Simulation summary

| crystal | symmetry | method | result |
|---|---|---|---|
| In8AsP2Sb5 | Cm | r2SCAN meta-GGA | average nearest-neighbor distance around P (CN = 4) 2.625 Å; average nearest-neighbor distance around As (CN = 4) 2.691 Å |
| Al2Ga3N2P3 | Cm | r2SCAN meta-GGA | average nearest-neighbor distance around P (CN = 4) 2.325 Å |
| Al8N4As3P | Cm | r2SCAN meta-GGA | average nearest-neighbor distance around P (CN = 4) 2.323 Å; average nearest-neighbor distance around As (CN = 4) 2.375 Å |
| V2Sc2As3PO16 | Cm | r2SCAN meta-GGA | average nearest-neighbor distance around P (CN = 4) 1.545 Å; average nearest-neighbor distance around As (CN = 4) 1.697 Å |
| MnRuBiP3 | Pm | r2SCAN meta-GGA | average nearest-neighbor distance around P (CN = 4) 2.374 Å; average nearest-neighbor distance around Bi (CN = 4) 2.670 Å |
| In2Zn4AsPN8 | Pm | GGA-PBEsol | average nearest-neighbor distance around P (CN = 4) 1.670 Å; average nearest-neighbor distance around As (CN = 4) 1.813 Å |
| Ru2CsAsP | Cmcm | r2SCAN meta-GGA | average nearest-neighbor distance around P (CN = 4) 2.279 Å |
| Cs2H4AsPO8 | C2 | HSE06 hybrid DFT | average nearest-neighbor distance around P (CN = 4) 1.542 Å; average nearest-neighbor distance around As (CN = 4) 1.699 Å |
| Al4CdAs2P2S | Pm | r2SCAN meta-GGA | average nearest-neighbor distance around P (CN = 4) 2.398 Å; average nearest-neighbor distance around As (CN = 4) 2.454 Å |
| InGa6PN3Sb3 | Cm | r2SCAN meta-GGA | average nearest-neighbor distance around P (CN = 4) 2.409 Å; average nearest-neighbor distance around N (CN = 4) 2.057 Å |
| Ni2V2Ba2As3P | C2 | r2SCAN meta-GGA | average nearest-neighbor distance around P (CN = 4) 2.307 Å; average nearest-neighbor distance around As (CN = 4) 2.422 Å |
| Ga6NP3As2 | Pm | r2SCAN meta-GGA | average nearest-neighbor distance around P (CN = 4) 2.343 Å |